Simulation summary

PtNi5 (P-3m1) was studied in r2SCAN meta-GGA, where its mean atomic volume equals 12 A^3/atom.

MoPt2Ge3 (Pmc2_1) was studied in r2SCAN meta-GGA, where its mean atomic volume equals 16 A^3/atom.